Formula  Case  Functional  Remark  Result
amorphous InGaZnO4 (a-InGaZnO4)  O atom (bonded to 2 In, 1 Ga and 1 Zn at 1.89 to 2.27 Å), pristine, quenched model 7  r2SCAN meta-GGA  such values missed their lab check; a learned potential made the glass  oxygen-17 quadrupolar coupling C_Q -1.64 MHz; electric-field-gradient (EFG) asymmetry η 0.49
amorphous oxide with a metal composition of In:Ga:Zn = 1:3:2  O atom (bonded to 2 Ga and 1 Zn; 3.71 Å from the defect) at interstitial H (charge -1; as H on metal; nearest metals Zn at 1.8 Å, In at 1.8 Å, Ga at 2.6 Å, Zn at 2.9 Å and Zn at 3.0 Å)  HSE06 on r2SCAN geometries  such values missed their lab check; a learned potential made the glass; usually not the lowest form at this charge  oxygen-17 quadrupolar coupling C_Q 5.19 MHz
amorphous oxide with a metal composition of In:Ga:Zn = 1:1:2  O atom (bonded to 1 In and 3 Zn at 1.94 to 2.22 Å), pristine, quenched model 2  r2SCAN with semicore states  such values missed their lab check; a learned potential made the glass  oxygen-17 quadrupolar coupling C_Q 2.16 MHz
amorphous In-Ga-Zn oxide (In:Ga:Zn = 1:3:6)  O atom (bonded to 1 In, 1 Ga and 2 Zn at 1.87 to 2.24 Å) (the higher in coupling of 2 such), defect-free, quenched sample 3  r2SCAN with semicore states  such values missed their lab check; a learned potential made the glass  oxygen-17 quadrupolar coupling C_Q 2.81 MHz
amorphous In-Zn oxide (In:Zn = 1:1)  O atom (bonded to 2 In and 2 Zn at 1.94 to 2.24 Å), defect-free, quenched sample 1  r2SCAN meta-GGA  such values missed their lab check; a learned potential made the glass  oxygen-17 quadrupolar coupling C_Q 1.80 MHz; electric-field-gradient (EFG) asymmetry η 0.61
amorphous oxide with a metal composition of In:Ga:Zn = 2:1:2  O atom (bonded to 1 In and 3 Zn; 3.97 Å from the defect) at interstitial H (charge -1; as H on metal; nearest metals Zn at 1.5 Å, Zn at 1.9 Å, Zn at 2.3 Å, In at 2.7 Å and Zn at 3.3 Å)  r2SCAN meta-GGA  such values missed their lab check; a learned potential made the glass; usually not the lowest form at this charge; includes a lasting rearrangement of the glass  oxygen-17 quadrupolar coupling C_Q 2.35 MHz; electric-field-gradient (EFG) asymmetry η 0.61
amorphous oxide with a metal composition of In:Ga:Zn = 2:1:1  O atom (bonded to 2 In and 1 Ga; 3.42 Å from the defect) at an O vacancy holding one H (charge +1; as H on metal; the missing O was bonded to 3 In and 1 Zn; nearest metals Zn at 1.9 Å, In at 2.1 Å, In at 2.5 Å, In at 2.6 Å and Zn at 3.5 Å)  r2SCAN meta-GGA  such values missed their lab check; a learned potential made the glass  oxygen-17 quadrupolar coupling C_Q 4.06 MHz; electric-field-gradient (EFG) asymmetry η 0.64
amorphous oxide with a metal composition of In:Ga:Zn = 2:1:3  O atom (bonded to 1 In, 1 Ga and 1 Zn at 1.92 to 2.10 Å), pristine, quenched model 1  r2SCAN meta-GGA  such values missed their lab check; a learned potential made the glass  oxygen-17 quadrupolar coupling C_Q -3.40 MHz; electric-field-gradient (EFG) asymmetry η 0.88
amorphous In2O3  O atom (bonded to 3 In at 2.04 to 2.15 Å), defect-free, quenched sample 2  r2SCAN with semicore states  such values missed their lab check; a learned potential made the glass  oxygen-17 quadrupolar coupling C_Q 5.14 MHz
non-crystalline Ga-Zn oxide of metal composition Ga:Zn = 1:2  O atom (bonded to 1 Ga and 3 Zn at 1.87 to 2.05 Å), pristine, quenched model 1  HSE06 on r2SCAN geometries  such values missed their lab check; a learned potential made the glass  oxygen-17 quadrupolar coupling C_Q -3.18 MHz
amorphous Ga2O3 (a-Ga2O3)  O atom (bonded to 3 Ga; 3.15 Å from the defect) at an O vacancy (charge 0; the missing O was bonded to 3 Ga; nearest metals Ga at 1.6 Å, Ga at 1.6 Å, Ga at 3.0 Å, Ga at 3.1 Å and Ga at 3.8 Å)  HSE06 on r2SCAN geometries  such values missed their lab check; a learned potential made the glass  oxygen-17 quadrupolar coupling C_Q 6.07 MHz
amorphous oxide with a metal composition of In:Ga:Zn = 3:1:1  O atom (bonded to 3 In and 1 Zn; 2.97 Å from the defect) at an O vacancy holding one H (charge -1; as H on metal; the missing O was bonded to 2 In and 2 Zn; nearest metals Ga at 1.6 Å, In at 1.6 Å, Zn at 2.1 Å, Ga at 3.2 Å and Zn at 3.4 Å)  LAK on r2SCAN geometries  such values missed their lab check; a learned potential made the glass; it may ionize in a larger cell; metals trap two of the electrons, and in HSE06 such forms are almost never as stable as charge +1  oxygen-17 quadrupolar coupling C_Q 2.63 MHz
amorphous In-Zn oxide (In:Zn = 1:3)  O atom (bonded to 1 In and 3 Zn at 1.94 to 2.20 Å), defect-free, quenched sample 2  HSE06 on r2SCAN geometries  such values missed their lab check; a learned potential made the glass  oxygen-17 quadrupolar coupling C_Q 1.67 MHz
amorphous oxide with a metal composition of In:Ga:Zn = 4:2:3  O atom (bonded to 2 In and 2 Zn; 2.51 Å from the defect) at interstitial H (charge +1; as a hydroxyl; nearest metals Ga at 2.4 Å, Zn at 2.5 Å, In at 2.5 Å, Zn at 2.7 Å and In at 2.7 Å)  r2SCAN meta-GGA  such values missed their lab check; a learned potential made the glass  oxygen-17 quadrupolar coupling C_Q -1.49 MHz; electric-field-gradient (EFG) asymmetry η 0.75
amorphous oxide with a metal composition of In:Ga:Zn = 4:1:1  O atom (bonded to 4 In; 2.59 Å from the defect) at an O vacancy holding one H (charge +1; as H on metal; the missing O was bonded to 3 In and 1 Ga; nearest metals In at 2.2 Å, In at 2.2 Å, In at 2.3 Å, Ga at 2.4 Å and In at 3.1 Å)  r2SCAN meta-GGA  such values missed their lab check; a learned potential made the glass; the sign means little, as η is near 1  oxygen-17 quadrupolar coupling C_Q 2.92 MHz; electric-field-gradient (EFG) asymmetry η 0.92
amorphous Ga-Zn oxide (Ga:Zn = 5:1)  O atom (bonded to 2 Ga and 1 Zn; 2.77 Å from the defect) at an O vacancy (charge 0; the missing O was bonded to 3 Ga; nearest metals Ga at 1.5 Å, Ga at 1.9 Å, Ga at 2.5 Å, Ga at 3.1 Å and Ga at 3.5 Å)  LAK on r2SCAN geometries  such values missed their lab check; a learned potential made the glass  oxygen-17 quadrupolar coupling C_Q -4.46 MHz